DFT results

formula	case	functional	remark	soft TO mode frequency for E ∥ a [1/cm]	b-axis soft-mode frequency [1/cm]	soft-mode frequency (E ∥ c) [1/cm]	a-axis soft-mode contribution normalized to the a-axis ionic dielectric constant	soft-mode dielectric strength normalised to the sum over all polar phonons (E ∥ b)	fractional soft-mode contribution to ε_ion along c
Zr-substituted perovskite SrTiO3 (1 Zr on Ti sites per 4 formula units)	P1 film in (001) orientation, strained +3% along both in-plane directions, a ≤ b in the pseudocubic basis	DFT-PBEsol	the same calculation in r2SCAN+rVV10 missed its lab check; for one orientation of the dopants; the cell is polar, so this may be a frozen ferroelectric's response; r2SCAN+rVV10 missed a lab check of how strain shifts anatase's soft mode; omits the quantum motion that keeps real SrTiO3 non-polar	72	62	42	0.20	0.11	0.15
anatase-type TiO2 doped with 1 Ti-site Y and 1 O-site Cl per 8 formula units	most stable configuration found, fully relaxed cell, P1 symmetry, ideal anatase axes with a ≤ b	DFT (LDA)	the same calculation in r2SCAN+rVV10 missed its lab check; functionals give different space groups; the cell is polar, so this may be a frozen ferroelectric's response	51	55	353	0.22	0.26	0.24
Ba-substituted perovskite SrTiO3 (7 Ba on Sr sites per 8 formula units)	stress-free crystal modeled by one SQS with R3m symmetry, pseudocubic lattice constants a ≤ b ≤ c	DFT-PBEsol	the same calculation in r2SCAN+rVV10 missed its lab check; the cell is polar, so this may be a frozen ferroelectric's response; omits the quantum motion that keeps real SrTiO3 non-polar	160	160	160	0.27	0.27	0.27
Ba-substituted perovskite SrTiO3 (4 Ba on Sr sites per 8 formula units)	one quasi-random cell, (001) film at -2% biaxial strain, space group P42mc, pseudocubic axes a ≤ b	DFT (LDA)	the same calculation in r2SCAN+rVV10 missed its lab check; for one orientation of the dopants; the cell is polar, so this may be a frozen ferroelectric's response; r2SCAN+rVV10 missed a lab check of how strain shifts anatase's soft mode; omits the quantum motion that keeps real SrTiO3 non-polar	155	155	168	0.12	0.12	0.30
anatase TiO2 with 1 Mg for Ti and 2 interstitial H in 16 formula units	lowest arrangement found, stress-free, space group P1, the ideal anatase cell's axes a ≤ b	DFT-PBEsol	the same calculation in r2SCAN+rVV10 missed its lab check	250	248	319	0.27	0.21	0.17
rutile TiO2 with 2 Ti replaced by Al and 2 O by F in a supercell of 8 formula units	lowest-energy arrangement identified, zero stress, space group Cm (No. 8), axes of the ideal rutile cell with a ≤ b	DFT (LDA)	the same calculation in r2SCAN+rVV10 missed its lab check; undoped rutile TiO2 comes out much too soft	93	93	152	0.25	0.25	0.49
r-TiO2 (rutile phase)	(110) film strained 25% of the way to the lattice of IrO2, space group Cmm2, the ideal rutile cell's axes a ≤ b	DFT-PBEsol	the same calculation in r2SCAN+rVV10 missed its lab check; functionals disagree on whether it's polar; the cell is polar, so this may be a frozen ferroelectric's response; r2SCAN+rVV10 missed a lab check of how strain shifts anatase's soft mode; undoped rutile TiO2 comes out much too soft	114	114	129	0.53	0.53	0.96
Y-doped rutile TiO2 with 2 Y replacing Ti and 1 O vacancy per 8 formula units	coherent (110) epitaxy on MoO2, most stable of the configurations tested, C2, ideal rutile setting with a ≤ b	DFT-PBEsol	the same calculation in r2SCAN+rVV10 missed its lab check; the rutile cell is partly reconstructed; functionals give different space groups; for one orientation of the dopants; r2SCAN+rVV10 missed a lab check of how strain shifts anatase's soft mode; undoped rutile TiO2 comes out much too soft	115	115	272	0.34	0.34	0.12
anatase TiO2/ZrO2 (001) superlattice	1 and 1 cation planes in turn, stress-free, space group C2, the ideal anatase cell's axes a ≤ b	DFT-PBEsol	the same calculation in r2SCAN+rVV10 missed its lab check; the cell is polar, so this may be a frozen ferroelectric's response	112	112	112	0.46	0.46	0.42
anatase TiO2 with 1 Y for Ti and 1 P for Ti in 8 formula units	lowest arrangement found, stress-free, space group Cm, the ideal anatase cell's axes a ≤ b	DFT-PBEsol	the same calculation in r2SCAN+rVV10 missed its lab check; the anatase cell is partly reconstructed	63	65	178	0.11	0.14	0.19
anatase cell of 8 TiO2 units with scandium replacing 2 of the titanium atoms and 2 H in the interstices	lowest in energy of the arrangements tried, relaxed to σij = 0, P-1 space group, indexed on the ideal anatase cell with a ≤ b	DFT-PBEsol	the same calculation in r2SCAN+rVV10 missed its lab check	136	71	270	0.11	0.15	0.13
anatase TiO2:Ge (1 Ge_Ti per 16 f.u.)	SG P-4m2, σij = 0, ideal anatase axes, a ≤ b	DFT (LDA)	the same calculation in r2SCAN+rVV10 missed its lab check	252	252	343	0.56	0.56	0.18
Mg-doped rutile TiO2 with 1 Mg replacing Ti and 1 O vacancy per 8 formula units	lowest-energy configuration found, (110) film under 0% biaxial strain, space group Cm, ideal rutile axes with a ≤ b	r²SCAN+rVV10	this method missed its lab check; for one orientation of the dopants; the cell is polar, so this may be a frozen ferroelectric's response; r2SCAN+rVV10 missed a lab check of how strain shifts anatase's soft mode; undoped rutile TiO2 comes out much too soft	90	90	116	0.12	0.12	0.31
MgO:Be (rock salt, 4 Be_Mg in 16 f.u.)	one quasi-random cell, (001) film clamped to the lattice of NbN, space group P1, pseudocubic axes a ≤ b	DFT (LDA)	the same calculation in r2SCAN+rVV10 missed its lab check; the rock-salt cell is far from its ideal form; r2SCAN+rVV10 missed a lab check of how strain shifts anatase's soft mode	109	109	178	0.13	0.10	0.10
MgO (halite structure)	(111)-oriented film under +2% biaxial strain, space group R-3m, pseudocubic setting with a ≤ b ≤ c	DFT-PBEsol	the same calculation in r2SCAN+rVV10 missed its lab check; r2SCAN+rVV10 missed a lab check of how strain shifts anatase's soft mode	359	359	359	0.33	0.33	0.33
La-doped rutile TiO2 with 2 La replacing Ti and 1 O vacancy per 8 formula units	coherent (110) epitaxy on SnO2, most stable of the configurations tested, P1, ideal rutile setting with a ≤ b	DFT (LDA)	the same calculation in r2SCAN+rVV10 missed its lab check; the rutile cell is probably only metastable; the rutile cell is partly reconstructed; functionals disagree on how polar it is; for one orientation of the dopants; r2SCAN+rVV10 missed a lab check of how strain shifts anatase's soft mode; undoped rutile TiO2 comes out much too soft	109	217	55	0.09	0.12	0.26